We ran r2SCAN+rVV10 on CsInNbCl6 (space group No. 15) and found that its average net Bader charge per Cs atom is 0.88 e, its average net Bader charge per In atom is 0.80 e, its average net Bader charge per Nb atom is 2.19 e and its average net Bader charge per Cl atom is -0.65 e.

We ran r2SCAN on CrNiIr6 (space group No. 123) and found that its average net Bader charge per Cr atom is 1.15 e, its average net Bader charge per Ni atom is 0.42 e and its average net Bader charge per Ir atom is -0.26 e.

We ran r2SCAN+rVV10 on C15H18N2O4S (space group No. 2) and found that its average net Bader charge per C atom is 0.39 e, its average net Bader charge per H atom is 0.07 e, its average net Bader charge per O atom is -1.19 e, its average net Bader charge per N atom is -1.32 e and its average net Bader charge per S atom is 0.33 e.

We ran r2SCAN on Sc5Ti3N8 (space group R-3m) and found that its average net Bader charge per Sc atom is 1.81 e, its average net Bader charge per Ti atom is 1.93 e and its average net Bader charge per N atom is -1.85 e.

We ran r2SCAN+rVV10 on C4H10CaN8O6 (space group No. 2) and found that its average net Bader charge per Ca atom is 1.68 e, its average net Bader charge per C atom is 1.44 e, its average net Bader charge per O atom is -1.28 e, its average net Bader charge per N atom is -0.64 e and its average net Bader charge per H atom is 0.53 e.

We ran r2SCAN on La3CS2 (space group No. 15) and found that its average net Bader charge per La atom is 1.66 e, its average net Bader charge per C atom is -2.06 e and its average net Bader charge per S atom is -1.46 e.

When Hf4MnIr2 (space group R-3m) is calculated with r2SCAN, the average net Bader charge per Hf atom is 1.54 e, the average net Bader charge per Mn atom is -0.63 e and the average net Bader charge per Ir atom is -2.76 e.

We ran r2SCAN+U on Zn3Ni2Mn4O12 (space group C2/c) and found that its average net Bader charge per Zn atom is 1.35 e, its average net Bader charge per Ni atom is 1.32 e, its average net Bader charge per Mn atom is 1.92 e and its average net Bader charge per O atom is -1.20 e.

We ran r2SCAN on Sc4Pt3Cu (space group No. 166) and found that its average net Bader charge per Sc atom is 1.65 e, its average net Bader charge per Pt atom is -1.90 e and its average net Bader charge per Cu atom is -0.88 e.

When Y3AuIn2 (space group No. 123) is calculated with r2SCAN, the average net Bader charge per Y atom is 1.54 e, the average net Bader charge per Au atom is -1.81 e and the average net Bader charge per In atom is -1.40 e.

When Fe2PdCl6 (space group C2/c) is calculated with r2SCAN+U+rVV10, the average net Bader charge per Fe atom is 1.34 e, the average net Bader charge per Pd atom is 0.73 e and the average net Bader charge per Cl atom is -0.57 e.

When NiRh2Sn4 (space group No. 12) is calculated with r2SCAN, the average net Bader charge per Ni atom is -0.34 e, the average net Bader charge per Rh atom is -0.77 e and the average net Bader charge per Sn atom is 0.47 e.